Calculated properties

Calculations on rammelsbergite (NiAs2) (Pnnm) with DFT-PBEsol yield an average DOS within approximately ±0.4 eV of the Fermi level of 0.368 states/eV per atom. With DFT-HSE06, we obtain for Sr2H3I (P-3m1) a calculated bandgap energy of 2.98 eV. Calculations on a 2D sheet of PbSnSSe with DFT (LDA) (remark: doubtful) yield a mixing energy relative to isostructural Sn2SSe and Pb2SSe sheets of 0.382 meV atom⁻¹. With DFT-PBE, we obtain for the (100) surface of Sc4YN5 (C2/m) (14.1 Å film) a CBM depth below vacuum of 3.50 eV. With DFT (LDA), we obtain for a Te-for-Br substitution in Ru2PS2Br (P21) (1 in 4) (remark: doubtful) an average DOS within approximately ±0.4 eV of the Fermi level of 0.275 states/eV per atom. Calculations on the (11-20) surface of Al3Ni (R-3m) (4.2 Å film) with vdW-DF-cx yield a work function Φ of 4.22 eV. With DFT-PBE, we obtain for the (11-20) surface of AlGa2As3 (P3m1) (4.1 Å film) an ionization potential (IP) of 5.37 eV. With PBE+D3(BJ), we obtain for a neutral Se vacancy in Nb2S3Se (P3m1) (24-atom cell) an average outward movement of the atoms coordinating the defect site of 0.141 Å and a maximum change in position of a host atom of 0.379 Å. Calculations on Sn substituting for Bi in a sheet of GeBiInTe4 (under +1% of biaxial strain in its plane, 1 in 4) with r²SCAN+rVV10 (remark: doubtful) yield a work function Φ of 5.07 eV. With DFT-PBEsol, we obtain for a neutral vacancy on the O sublattice (next to 2 Nb and 1 Zr) in Nb2ZrHfO8 (Pm) (24-atom cell) an average outward movement of the atoms coordinating the defect site of -0.057 Å and a maximum change in position of a host atom of 0.202 Å. Calculations on the (0001) surface of 4H-Ag (P63/mmc) (7.1 Å film) with DFT-PBEsol yield an average distance from each atom to its closest neighbor of 2.852 Å, a vertical distance between the film's topmost and bottommost nuclei of 4.667 Å and a closest atom–atom distance of 2.852 Å. With DFT-PBE, we obtain for Sc2Sb2Se3Te3 (Pm) a volumetric mass density of 5.077 g/cm3, an average distance from each atom to its closest neighbor of 2.797 Å, a lattice parameter a of 7.142 Å, a b-axis length of 4.071 Å, a lattice constant c of 11.01 Å and a conventional unit-cell parameter β of 103.1 °. Calculations on SnGe (Imm2) with optB88-vdW yield an average DOS within approximately ±0.4 eV of the Fermi level of 0.132 states/eV per atom. Calculations on the (100) surface of orthorhombic SnAg3 (4.9 Å film) with DFT-PBE yield an average DOS within approximately ±0.2 eV of the Fermi level of 0.553 states/eV per atom. Calculations on a neutral Br-on-I antisite in KRbBrI (R3m) (28-atom cell) with PBE0 yield a calculated largest energy gap near the Fermi level of 5.805 eV and a calculated E_LUMO − E_HOMO of 5.805 eV. With MACE-MPA-0 (machine-learned potential), we obtain for the (100) surface of IrRu2 (Immm) (6.8 Å film) an E_surf of 2.95 J/m^2. Calculations on the neutral O interstitial in AlNaSi (P4/nmm) (24-atom cell, from the pure elements) with BLYP yield a formation enthalpy of -3.55 eV. Calculations on a Ta-for-Nb substitution in ScSi2NbO8 (I-4m2) (1 in 4) with DFT-r2SCAN yield a substitution energy of -0.70 eV. Calculations on the (110) surface of Zn2CuNi (Pmmm) (8.4 Å film) with vdW-DF-C09 yield a calculated bandgap energy of 0.00 eV. Calculations on the (100) surface of AlGaO3 (Pmn21) (9.2 Å film) with DFT-PBE (remark: doubtful: it includes the strain energy of another functional's geometry) yield an E_surf of 0.87 J/m^2. Calculations on the (100) surface of CuLaSb2 (P4/nmm) (6.6 Å film) with PBE+D3 yield a work function Φ of 4.02 eV. With DFT (LDA), we obtain for a neutral Mn-on-Te antisite in MnBi2Se2Te2 (R-3m) (28-atom cell) a total magnetization of the cell of 23 Bohr magnetons and a maximum atom-resolved spin moment of 4.653 Bohr magnetons. With HSEsol, we obtain for the (11-20) surface of CuPt-ordered GaP0.5As0.5 (7.8 Å film) an ionization potential (IP) of 5.59 eV. Calculations on ordered Si0.75Ge0.25 (P-4m2) with DFT-PBE yield a max. Γ phonon freq. (computed cell) of 477.3 1/cm and an alloy formation energy referenced to the Fd-3m phases of germanium and silicon of 14.00 meV atom⁻¹.